DFT results

(110) Rb2TcCl2I4 surface (space group C2/m, no. 12), d_slab = 12.2 Å / HSE06 (remark: doubtful: the run may have ended in a false, metastable or unconverged electronic or spin state) / workfunction 5.7 eV